According to r2SCAN+SOC, Zn3Hg3Se2S4 (Cm) (remark: doubtful: it includes the strain energy of another functional's geometry) has an E_form of -0.57 eV per atom.
At the PBEsol level, Ti6AgAl (P-6m2) shows an E_form of -0.10 eV per atom.
At the SevenNet-0 (machine-learned potential) level, CaBi2SO3 (Cm) shows an E_form of -1.50 eV per atom.
According to OFR2, Nb2GaSb3 (P-4m2) has an E_form of -0.31 eV per atom.
At the PBEsol level, MoTi3C2Si2 (Pmm2) shows an E_form of -0.29 eV per atom.
At the PET-OMat-S (machine-learned potential) level, BaYZnAg3 (Cc) shows an E_form of -0.24 eV per atom.
According to HSE06, Ti4AuInN2 (P-6m2) (remark: doubtful: it includes the strain energy of another functional's geometry) has an E_form of -1.17 eV per atom.
At the LDA level, MgGa2 (R32) shows an E_form of -0.02 eV per atom. Experiment gives MgGa2 (phase not stated) a formation enthalpy of -34.2 kJ/mol (referred to solid Mg and solid Ga).